First-principles data

[r2SCAN-D4/SMD//B3LYP-D4] the aqueous cleavage of the Hf-N bond of Hf(NH2)3-NHHf(NH2)3 (a cluster model of a nitrogen-rich nitride of Hf) by OH⁻, 3 further explicit waters, etchant at 1 mol/L, hydrolysis (remark: this method missed its lab check; includes the metal's uptake of water; the metal may hold too few waters; forms with a further bridge, which can be much lower, were left out): Gibbs energy of the reactant complex relative to the separated reactants (25 °C) = -333.4 kJ/mol, Gibbs energy of the transition state relative to the separated reactants (Hf-N breaks, 25 °C) = -287.4 kJ/mol
[ωB97M-V/SMD//B3LYP-D4] the aqueous cleavage of the Si-O bond of Si(OH)3-OAs(OH)2 (a cluster model of arsenic-doped oxide) by HF with HCl, 3 further explicit waters, etchant at 1 mol/L, its parts already together, associative path (remark: this method missed its lab check): Gibbs energy of the reactant complex relative to the separated reactants (25 °C) = 9.2 kJ/mol, Gibbs energy of the first transition state relative to the separated reactants (Si-F forms and H transfer, 25 °C) = 42.8 kJ/mol, Gibbs energy of the first intermediate relative to the separated reactants (adduct, 25 °C) = 13.0 kJ/mol, Gibbs energy of the second intermediate relative to the separated reactants (adduct, 25 °C) = 29.2 kJ/mol, Gibbs energy of the third intermediate relative to the separated reactants (adduct, 25 °C) = 10.8 kJ/mol, Gibbs energy of the fourth transition state relative to the separated reactants (Si-O breaks, 25 °C) = 23.0 kJ/mol
[r2SCAN-D4/SMD//B3LYP-D4] aqueous cleavage of the Si-O bond of Si(CH3)3-OH (a cluster model of a low-k organosilicate) by OH⁻, plus 3 explicit H2O, etchant conc. 1 M, proceeding associatively (remark: this method missed its lab check): Gibbs energy of the reactant complex relative to the separated reactants (25 °C) = 1.7 kJ/mol, Gibbs energy of the first transition state relative to the separated reactants (Si-O forms, 25 °C) = 73.4 kJ/mol, Gibbs energy of the intermediate relative to the separated reactants (adduct, 25 °C) = 65.1 kJ/mol, Gibbs energy of the second transition state relative to the separated reactants (Si-O breaks, 25 °C) = 75.8 kJ/mol, Gibbs energy of the product complex relative to the separated reactants (25 °C) = 2.3 kJ/mol
[ωB97M-V/SMD//B3LYP-D4] aqueous cleavage of the Si-Sb bond of SiF3-SbH2 (a cluster model of antimony-doped silicon) by water, microsolvated by 3 additional waters, in pure water, associative channel (remark: this method missed its lab check): Gibbs energy of the reactant complex relative to the separated reactants (25 °C) = 26.9 kJ/mol, Gibbs energy of the first transition state relative to the separated reactants (Si-O forms and H transfer, 25 °C) = 57.6 kJ/mol, Gibbs energy of the first intermediate relative to the separated reactants (adduct, 25 °C) = 17.3 kJ/mol, Gibbs energy of the second transition state relative to the separated reactants (Si-Sb breaks, 25 °C) = 55.0 kJ/mol, Gibbs energy of the second intermediate relative to the separated reactants (with the bond broken and a new group on the center, 25 °C) = 46.0 kJ/mol, Gibbs energy of the third transition state relative to the separated reactants (3 H transfers, 25 °C) = 52.1 kJ/mol
[r2SCAN-D4/SMD//B3LYP-D4] W–N bond cleavage in WO₂(OH)-NHWO₂OH (a cluster model of an oxidized tungsten nitride surface) by HF₂⁻ in aqueous solution, 1 M etchant, 3 more waters treated explicitly, bond from the metal to the incoming group forms first (remark: this method missed its lab check; includes the metal's uptake of water; the metal may hold too few waters; forms with a further bridge, which can be much lower, were left out): Gibbs energy of the reactant complex relative to the separated reactants (25 °C) = -62.2 kJ/mol, Gibbs energy of the first transition state relative to the separated reactants (W-F forms and H transfer, 25 °C) = -43.6 kJ/mol, Gibbs energy of the intermediate relative to the separated reactants (with the bond whole and a new group other than water on the metal, 25 °C) = -95.1 kJ/mol, Gibbs energy of the second transition state relative to the separated reactants (W-N breaks, 25 °C) = -70.6 kJ/mol, Gibbs energy of the product complex relative to the separated reactants (25 °C) = -175.3 kJ/mol
[r2SCAN-D4/SMD//B3LYP-D4] peracetic-acid-mediated oxidation of the Si-Si bond of SiF₃-Si(GeH₃)₃ (cluster model for SiGe) in water, microsolvated by 3 additional H2O, c(etchant) = 1 mol/L, oxidation in multiple steps (remark: this method missed its lab check): Gibbs energy of the reactant complex relative to the separated reactants (25 °C) = 28.8 kJ/mol, Gibbs energy of the first transition state relative to the separated reactants (Si-O forms and H transfer, 25 °C) = 33.2 kJ/mol, Gibbs energy of the intermediate relative to the separated reactants (adduct, 25 °C) = 19.8 kJ/mol, Gibbs energy of the second transition state relative to the separated reactants (Si-O forms, Si-Si breaks, O-O breaks and H transfer, 25 °C) = 8.3 kJ/mol, Gibbs energy of the product complex relative to the separated reactants (25 °C) = -483.1 kJ/mol
[r2SCAN-D4/SMD//B3LYP-D4] Al–N bond cleavage in Al(OH)₂(H₂O)-NHAl(OH)₂(H₂O) (a cluster model of AlN) by H₂SO₄ in aqueous solution, via initial addition of the incoming ligand to the metal, 1 M etchant as a preformed complex, 3 added explicit waters (remark: this method missed its lab check; includes the metal's uptake of water; the metal may hold too few waters; forms with a further bridge, which can be much lower, were left out): Gibbs energy of the reactant complex relative to the separated reactants (25 °C) = -78.7 kJ/mol, Gibbs energy of the first transition state relative to the separated reactants (Al-O forms, 25 °C) = -34.6 kJ/mol, Gibbs energy of the second transition state relative to the separated reactants (Al-N breaks and H transfer, 25 °C) = -30.7 kJ/mol, Gibbs energy of the product complex relative to the separated reactants (25 °C) = -131.0 kJ/mol
[ωB97M-V/C-PCM//B3LYP-D4] aqueous-phase H₂O₂ oxidation of the SiH₂(SiH₃)-SiH₃ cluster model of Si at its Si-Si bond, microsolvated by 6 additional H2O, c(etchant) = 1 mol/L, oxidation in multiple steps (remark: this method missed its lab check): Gibbs energy of the reactant complex relative to the separated reactants (25 °C) = 37.2 kJ/mol, Gibbs energy of the first transition state relative to the separated reactants (Si-O forms, 25 °C) = 101.5 kJ/mol, Gibbs energy of the intermediate relative to the separated reactants (with the bond whole, 25 °C) = 100.0 kJ/mol, Gibbs energy of the second transition state relative to the separated reactants (Si-O forms, Si-Si breaks, O-O breaks and H transfer, 25 °C) = 133.5 kJ/mol, Gibbs energy of the product complex relative to the separated reactants (25 °C) = -463.9 kJ/mol
[PBE0-D3(BJ)/SMD//B3LYP-D4] aqueous cleavage of the Si-O bond of Si(OSi(OH)3)(OH)2-OSi(OH)3 (a cluster model of SiO2) by water (helped by H3PO4), plus 3 explicit H2O, etchant conc. 1 M, proceeding associatively (remark: this method missed its lab check): Gibbs energy of the reactant complex relative to the separated reactants (25 °C) = -7.5 kJ/mol, Gibbs energy of the intermediate relative to the separated reactants (adduct, 25 °C) = 48.9 kJ/mol, Gibbs energy of the second transition state relative to the separated reactants (Si-O breaks and 2 H transfers, 25 °C) = 66.7 kJ/mol, Gibbs energy of the product complex relative to the separated reactants (25 °C) = 8.8 kJ/mol
[r2SCAN-D4/SMD//B3LYP-D4] aqueous cleavage of the Si-O bond of SiF3-OAl(OH)3⁻ (a cluster model of a silicate of Al) by water, microsolvated by 3 additional waters, in pure water, associative channel (remark: this method missed its lab check; includes the metal's uptake of water; the metal may hold too few waters; forms with a further bridge, which can be much lower, were left out): Gibbs energy of the reactant complex relative to the separated reactants (25 °C) = -0.2 kJ/mol, Gibbs energy of the first transition state relative to the separated reactants (Si-O forms, 25 °C) = 14.9 kJ/mol, Gibbs energy of the first intermediate relative to the separated reactants (adduct, 25 °C) = 4.7 kJ/mol, Gibbs energy of the second transition state relative to the separated reactants (H transfer, 25 °C) = 15.1 kJ/mol, Gibbs energy of the second intermediate relative to the separated reactants (adduct, 25 °C) = -1.5 kJ/mol, Gibbs energy of the third transition state relative to the separated reactants (H transfer, 25 °C) = 3.9 kJ/mol
[ωB97M-V/SMD//B3LYP-D4] Si(OH)₃-NH₂ + H₂SO₄ reaction in water (Si–N bond breaking, silicon nitride cluster model), reactants plus 3 explicit H2O, preformed etchant complex conc. 1 M, associative mechanism (remark: this method missed its lab check): Gibbs energy of the reactant complex relative to the separated reactants (25 °C) = -23.5 kJ/mol
[LC-ωPBE-D3(BJ)/SMD//B3LYP-D4] hydrolysis of the Ge-Ge bond in GeH₂(GeH₃)-GeH₃ (a cluster model of germanium) in aqueous solution, pure water, 6 explicit water molecules added, direct reaction, no adduct formed (remark: this method missed its lab check): Gibbs energy of the reactant complex relative to the separated reactants (25 °C) = 14.7 kJ/mol, Gibbs energy of the intermediate relative to the separated reactants (with the bond broken and a new group on the center, 25 °C) = 171.5 kJ/mol, Gibbs energy of the product complex relative to the separated reactants (25 °C) = 40.2 kJ/mol
[PBE0-D3(BJ)/SMD//B3LYP-D4] the aqueous cleavage of the Ge-Ge bond of GeH(OH)2-GeH3 (a cluster model of germanium) by water (helped by NH3), 3 further explicit waters, etchant at 1 mol/L, associative path (remark: this method missed its lab check): Gibbs energy of the reactant complex relative to the separated reactants (25 °C) = 15.1 kJ/mol, Gibbs energy of the first intermediate relative to the separated reactants (adduct, 25 °C) = 52.1 kJ/mol, Gibbs energy of the second transition state relative to the separated reactants (Ge-Ge breaks, 25 °C) = 96.8 kJ/mol, Gibbs energy of the second intermediate relative to the separated reactants (with the bond broken and a new group on the center, 25 °C) = 85.6 kJ/mol, Gibbs energy of the third transition state relative to the separated reactants (H transfer, 25 °C) = 98.8 kJ/mol, Gibbs energy of the product complex relative to the separated reactants (25 °C) = 18.5 kJ/mol
[ωB97M-V/C-PCM//B3LYP-D4] scission of the Si-N bond of Si(NH₂)₃-NH₂ (a Si3N4 model cluster) by OH⁻ in aqueous solution, plus 2 explicit H2O, etchant conc. 1 M, proceeding associatively (remark: this method missed its lab check): Gibbs energy of the reactant complex relative to the separated reactants (25 °C) = 35.5 kJ/mol, Gibbs energy of the first transition state relative to the separated reactants (Si-O forms and H transfer, 25 °C) = 68.8 kJ/mol, Gibbs energy of the first intermediate relative to the separated reactants (adduct, 25 °C) = 39.4 kJ/mol, Gibbs energy of the second intermediate relative to the separated reactants (adduct, 25 °C) = 35.3 kJ/mol, Gibbs energy of the third transition state relative to the separated reactants (Si-N breaks, 25 °C) = 39.6 kJ/mol, Gibbs energy of the product complex relative to the separated reactants (25 °C) = -28.9 kJ/mol
[r2SCAN-D4/SMD//B3LYP-D4] aqueous cleavage of the Si-O bond of SiF-O at a corner of the cube Si8O12, whose other corners bear H (a cluster model of SiO2) by HF with H3O⁺, reactants plus 3 explicit H2O, preformed etchant complex conc. 1 M, associative mechanism (remark: this method missed its lab check): Gibbs energy of the reactant complex relative to the separated reactants (25 °C) = 32.5 kJ/mol, Gibbs energy of the first transition state relative to the separated reactants (Si-F forms and H transfer, 25 °C) = 75.3 kJ/mol, Gibbs energy of the intermediate relative to the separated reactants (adduct, 25 °C) = 65.2 kJ/mol, Gibbs energy of the second transition state relative to the separated reactants (Si-O breaks and H transfer, 25 °C) = 63.6 kJ/mol, Gibbs energy of the product complex relative to the separated reactants (25 °C) = 24.0 kJ/mol
[r2SCAN-D4/SMD//B3LYP-D4] breaking of the Si-O bond in a cluster model of SiO₂, Si(OSiH₃)₃-OSiH₃, on reaction with H₂PO₄⁻ in the aqueous phase, plus 3 explicit H2O, etchant conc. 1 M, proceeding associatively (remark: this method missed its lab check): Gibbs energy of the reactant complex relative to the separated reactants (25 °C) = 26.5 kJ/mol, Gibbs energy of the first transition state relative to the separated reactants (Si-O forms, 25 °C) = 58.3 kJ/mol, Gibbs energy of the intermediate relative to the separated reactants (adduct, 25 °C) = 34.8 kJ/mol, Gibbs energy of the second transition state relative to the separated reactants (Si-O breaks and H transfer, 25 °C) = 53.6 kJ/mol, Gibbs energy of the product complex relative to the separated reactants (25 °C) = 15.5 kJ/mol